| Compound | Symmetry | Case | Functional | Remark | Result |
|---|---|---|---|---|---|
| V2Mo | Fd-3m | - | MS1 | - | N(E) within ~0.4 eV of EF 0.787 states/eV per atom |
| Ir7Rh | Fm-3m | Pt(Ir) (next to 10 Ir and 2 Rh), substitution level 1/28 | DFT-PBEsol | - | N(E) within ~0.4 eV of EF 0.998 states/eV per atom |
| Nb4AsP3 | Cm | Ge substituting for As (site 2 of 2), 1 in 4 | DFT-HSE06 | - | N(E) within ~0.4 eV of EF 0.205 states/eV per atom |
| Ba2Zn4In3Sn | P-4m2 | Au(Zn) (site 2 of 3), substitution level 1/16 | DFT-r2SCAN | - | N(E) within ~0.4 eV of EF 0.397 states/eV per atom |
| V4CrMn3 | P4/mmm | - | DFT-PBEsol | doubtful: the average over energy may be far from the value at the Fermi level itself, and can even change the other way | N(E) within ~0.4 eV of EF 0.582 states/eV per atom |
| Pd2Ge | P31m | Au substituting for Pd (11-fold site), 1 in 18 | WC | - | N(E) within ~0.4 eV of EF 0.205 states/eV per atom |
| post-perovskite CaIrO3 | - | - | vdW-DF-C09 | - | N(E) within ~0.4 eV of EF 0.529 states/eV per atom |
| SnTe2 | I4/mmm | Bi(Sn), substitution level 1/10 | DFT-HSE06 | - | N(E) within ~0.4 eV of EF 0.455 states/eV per atom |
| Ta2FeIr2NiZn2 | P-4m2 | Al(Zn), substitution level 1/8 | DFT-r2SCAN | - | N(E) within ~0.4 eV of EF 0.458 states/eV per atom |
| A15 Nb3Pt | - | W(Nb), substitution level 1/24 | DFT-PBEsol | - | N(E) within ~0.4 eV of EF 1.090 states/eV per atom |
| MgZr2As2 | P4/mbm | W(Zr), substitution level 1/12 | optB88-vdW | - | N(E) within ~0.4 eV of EF 0.569 states/eV per atom |
| VNiGa | P-6m2 | Pb(Ga), substitution level 1/12 | DFT-HSE06 | - | N(E) within ~0.4 eV of EF 0.566 states/eV per atom |
| TaTi2C2Si | P-3m1 | neutral Ti(Si), 48-atom supercell | EV93 | - | N(E) within ~0.4 eV of EF 0.343 states/eV per atom |
| Co3AgCu3 | Cm | - | v2-sregTM | - | N(E) within ~0.4 eV of EF 0.622 states/eV per atom; near-EF spin polarization -52.91 %; maximum site-projected spin moment 1.776 Bohr magnetons |
| Y2FeIr4P3 | C222 | Co substituting for Ir (site 2 of 3), 1 in 12 | DFT-HSE06 | - | N(E) within ~0.4 eV of EF 0.275 states/eV per atom; near-EF spin polarization -7.38 %; cell spin magnetic moment 8.751 Bohr magnetons; maximum site-projected spin moment 3.119 Bohr magnetons |
| Cd6SSe5 | Cmmm | - | DFT-r2SCAN | doubtful: the average over energy may be far from the value at the Fermi level itself, and can even change the other way | N(E) within ~0.4 eV of EF 0.217 states/eV per atom |
| Co3Si | I4/mmm | - | MS-B86bl | - | N(E) within ~0.4 eV of EF 1.024 states/eV per atom; near-EF spin polarization -48.17 %; maximum site-projected spin moment 1.461 Bohr magnetons |
| Magnéli phase Ti6O11 | - | P(O) (site 1 of 11), substitution level 1/22 | DFT-PBEsol | - | N(E) within ~0.4 eV of EF 0.515 states/eV per atom; cell spin magnetic moment 0.001 Bohr magnetons; maximum site-projected spin moment 0.000 Bohr magnetons; near-EF spin polarization 26.00 % |
| TaPd | P4/nmm | Pt(Pd), substitution level 1/16 | r2SCAN+rVV10 | - | N(E) within ~0.4 eV of EF 0.541 states/eV per atom |
| A15 Nb3Al | Pm-3n | Ru substituting for Nb, 1 in 24 | DFT-HSE06 | - | N(E) within ~0.4 eV of EF 0.914 states/eV per atom |
| Ti5Al2C3 MAX phase | - | Ge(Al), substitution level 1/8 | DFT-PBEsol | - | N(E) within ~0.4 eV of EF 0.336 states/eV per atom |
| Hf5S2Se6Te2 | P3m1 | - | HSE06+D3(BJ) | - | N(E) within ~0.4 eV of EF 0.129 states/eV per atom |
| Ir5ZnAl4 | P4/mmm | Si(Al) (8-fold site), substitution level 1/16 | DFT-PBEsol | - | N(E) within ~0.4 eV of EF 0.217 states/eV per atom |
| Ba2As | I4/mmm | Sn substituting for As, 1 in 10 | DFT-HSE06 | - | N(E) within ~0.4 eV of EF 0.384 states/eV per atom |
| Mo3Ge4Si2 | C2/m | - | HISS | - | N(E) within ~0.4 eV of EF 0.070 states/eV per atom |
| MgPd3In3 | R-3m | Pb(In), substitution level 1/12 | TM | - | N(E) within ~0.4 eV of EF 0.415 states/eV per atom |
| Nb3Si2 | P4/mbm | - | DFT (LDA) | - | N(E) within ~0.4 eV of EF 0.606 states/eV per atom |
| Ta3NbNi4Pt4 | Pmm2 | - | DFT-PBEsol | - | N(E) within ~0.4 eV of EF 0.652 states/eV per atom; alloy formation enthalpy from the Pmmn parent compounds NbNiPt and TaNiPt 2.234 meV atom⁻¹ |
| Mg2HfGa5 | C2/m | Si(Ga) (next to 8 Ga and 4 Hf), substitution level 1/20 | LDA (VWN) | doubtful | N(E) within ~0.4 eV of EF 0.379 states/eV per atom |
| ThSi2-type YSi2 | I41/amd | Cd substituting for Y, 1 in 18 | BLYP | - | N(E) within ~0.4 eV of EF 0.438 states/eV per atom |
| ScFeIn5 | Pmmm | - | DFT-PBEsol | - | N(E) within ~0.4 eV of EF 0.493 states/eV per atom; maximum site-projected spin moment 1.766 Bohr magnetons |
| TaVPd6 | P4/mmm | Ti(V), substitution level 1/4 | DFT-HSE06 | - | N(E) within ~0.4 eV of EF 0.293 states/eV per atom; cell spin magnetic moment 7.835 Bohr magnetons; maximum site-projected spin moment 2.377 Bohr magnetons |